Calculated properties

rutile GeO2 in P42/mnm, interstitial Mg, charge +2, no free-carrier scattering, 1e20 defects/cm³, averaged over directions; HSE06 (partly with r²SCAN force constants) + T-matrix and Boltzmann transport (remark: the same calculation in r2SCAN missed its lab check on dopants that give free carriers; the defect's scattering is probably a little low); lattice thermal conductivity at 300 K (free paths limited by boundaries to 20 nm): 11.6 W/(m K); lattice thermal conductivity at 300 K (free paths limited by boundaries to 100 nm): 18.1 W/(m K); lattice thermal conductivity at 300 K (free paths limited by boundaries to 1000 nm): 26.1 W/(m K)
low-density non-crystalline InGaZnO₄ (mass density 5.53 g/cm³), nearest metal to an H on metal at interstitial H (charge -1); r²SCAN ΔSCF (remark: not checked against measurements; a learned potential made the glass; most sites include a lasting rearrangement of the glass; most sites probably have a lower form); scatter (1σ) of the core-level Ga 2p binding-energy shift (over 8 sites where that is Ga): 0.21 eV
HfO₂ + 6.25 at.% Sr (cation basis), orthorhombic Pbca, antipolar, with 3.12% of O sites empty to balance the dopant charge, epitaxially strained to the (001) plane of the polar phase at 0% biaxial strain, in its own lowest-energy orientation, single Hf₃₀Sr₂O₆₂ SQS; PBEsol (remark: not checked against measurements); energy relative to the polar Pca21 film: -26.5 meV per formula unit
aminated monoclinic HfO2(001), with 3.8 bridging NH2 and 3.8 bridging OH per nm², then modified (added HCl: 1.9 per nm²), recoil ejection of Cl from the surface, kick along the outward normal to the Cl atom, which has 2 Cl-Hf bonds to the surface and lies 0.96 Å below the highest atom, 1.06 nm² cell at 0 K, one trajectory after a recoil of 6.975 eV; r²SCAN molecular dynamics; greatest force pulling the Cl back: 1.20 eV/Å; rise of the Cl at the greatest force: 0.62 Å; angle of its flight from the normal (as the Cl comes clear): 8 degrees; kinetic energy of its lateral motion (as the Cl comes clear): 0.06 eV; kinetic energy of the slab (as the Cl comes clear): 0.53 eV; largest displacement in the slab (as the Cl comes clear): 1.81 Å
alpha-Al₂O₃, manganese on the aluminum site, charge 0, spin 2, about C1 symmetry, nucleus: O with 3 Al at 1.88 to 2.01 Å and 1 Mn at 1.95 Å, 1.95 Å from the atom with the most spin; HSE06; principal ¹⁷O hyperfine value (smallest in size): 0.24 MHz; principal ¹⁷O hyperfine value (middle in size): -0.82 MHz; principal ¹⁷O hyperfine value (largest in size): 4.94 MHz; core-polarization part of the isotropic ¹⁷O hyperfine coupling: -0.97 MHz
thermal atomic layer deposition of ZrSi₂ on Si-terminated ZrSi₂(021) (cell setting c < a < b) using ZrCl₄ followed by SiH₃CH₃, doses: 10 Pa for 2 s then 100 Pa for 10 s, with 5 s purges; a mean-field microkinetic model on RPBE//rev-vdW-DF2 (worse than guessing on published processes) (remark: this model missed its lab check; saturation is unsure, as dense layers rebuild the surface; no growth of ZrSi2; that may be false, as this functional puts deposition too far uphill); net Si growth per cycle (100 °C): 0.00 atoms/nm²; net Zr growth per cycle (100 °C): 0.00 atoms/nm²; net Si growth per cycle (200 °C): 0.00 atoms/nm²; net Zr growth per cycle (200 °C): 0.00 atoms/nm²
amorphous Ga-Zn oxide (Ga:Zn = 1:1), O atom (neighbours Ga at 1.88 Å (which has 4 O), Ga at 1.94 Å (4 O), Zn at 2.11 Å (4 O), Zn at 2.12 Å (4 O)), defect-free, quenched sample 4, 1 eV broadening, energy scale calibrated to ZnO's measured peak; r²SCAN with a full core hole (remark: such values missed their lab check; a learned potential made the glass); onset of the O K-edge absorption (where the cross-section reaches 0.25 Mb): 532.95 eV; centroid of the O K-edge absorption (over 528 to 548 eV): 538.52 eV; peak energy of the O K-edge absorption (1st of 2 peaks): 534.3 eV; peak energy of the O K-edge absorption (2nd of 2 peaks): 540.8 eV
gas-phase reaction Mn(OAc)2 → Mn(OAc) + OAc; a collision-limit estimate on ωB97M-V//PBE0-D3(BJ) (remark: not checked against measurements); log10 of an upper bound on the high-pressure rate constant in s⁻¹ (200 °C): -34.4; log10 of an upper bound on the high-pressure rate constant in s⁻¹ (300 °C): -25.1; log10 of an upper bound on the high-pressure rate constant in s⁻¹ (400 °C): -18.5
SnZn₂O₄ in P4₁22, No. 91, nickel on the tin site; DD-RSH-CAM; distance from the Ni atom to its nearest neighbour, O (charge -1): 1.94 Å; displacement of the Ni atom from the lattice site (charge -1): 0.01 Å; distance from the Ni atom to its nearest neighbour, O (charge -2): 2.05 Å; displacement of the Ni atom from the lattice site (charge -2): 0.00 Å
Ti₅Si₃ in P6₃/mcm, No. 193, interstitial magnesium; RPBE on r²SCAN geometries (remark: not checked against measurements); solution energy (against bulk Mg): 2.68 eV
C in Fd-3m, Mg on C's site, neutral, 2 unpaired electrons, 1e20 defects/cm³; HSE06 (partly with r²SCAN force constants) + T-matrix and Boltzmann transport (remark: the same calculation in r2SCAN missed its lab check; leaves out scattering by the defect's spin or reorientation; rough, as its spin state depends on the k-points; rough, as a distortion around the defect is nearly unstable); mean phonon-defect scattering rate (4 THz): 1300 ns⁻¹; mean phonon-defect scattering rate (6 THz): 31 ns⁻¹; mean phonon-defect scattering rate (8 THz): 190 ns⁻¹; mean phonon-defect scattering rate (12 THz): 290 ns⁻¹; mean phonon-defect scattering rate (16 THz): 240 ns⁻¹; mean phonon-defect scattering rate (24 THz): 170 ns⁻¹
Nb on Mo's site beside O on Se's site in free-standing monolayer 2H-MoSe2; HSE06 (remark: the carrier is lower when delocalised; such values missed their lab check); transition level above valence band (+1/0): -0.29 eV; transition level below conduction band (+1/0): 2.27 eV; transition level relative to the vacuum level (+1/0): -6.01 eV